First-principles data

GGA-PBEsol predicts that Re diffusion along the Σ7 (21-30)[0001] symmetric tilt grain boundary in hcp Ru (remark: the same calculation in r2SCAN missed its lab check) has a migration energy of the substitutional rhenium–ruthenium vacancy complex along [0001] of 1.81 eV, a migration energy of the substitutional rhenium–ruthenium vacancy complex along [4-510] of 2.49 eV and a Re interstitial(cy) migration barrier along [0001] of 1.09 eV. r2SCAN+rVV10 on rev-vdW-DF2 geometries gives an ordered monolayer of the amine C6H7N (R-NH2 → RNH2*, R = phenyl) on clean Au(111) (remark: this kind of calculation missed its lab check; without the herringbone reconstruction; at one density or more, no molecule is bonded to the surface; at one density or more, not every molecule is bonded to the surface) an optimal packing density among 3.43, 3.92 and 4.58 (lowest energy per molecule) of 3.92 molecules/nm². PBE0-D3(BJ)//ωB97X-D3(BJ) predicts that the reactant complex of the gas-phase reaction MoCp2 + SiH(OSiH3)3 → MoH(Si(OSiH3)3)Cp2 (triplet; second reactant: a molecular model of a hydride; surface modeled: silica) (remark: not checked against measurements) has an enthalpy relative to the separated reactants at 298 K of -25.2 kJ/mol. r²SCAN gives an In atom (with a share of the trapped electrons; neighbours O at 2.16, 2.16, 2.19 and 2.33 Å; nearest metal In at 2.93 Å; 1.87 Å from the defect) at an O vacancy (charge 0; the missing O was bonded to 3 In; nearest metals In at 1.5 Å, In at 1.9 Å, In at 2.7 Å, In at 2.8 Å and Zn at 2.9 Å) in non-crystalline In-Zn oxide of metal composition In:Zn = 5:1 (remark: such values missed their lab check, which had only other elements; a learned potential made the glass) a ¹¹⁵In NMR quadrupolar coupling parameter C_Q of -176 MHz and an electric field gradient asymmetry parameter of 0.66.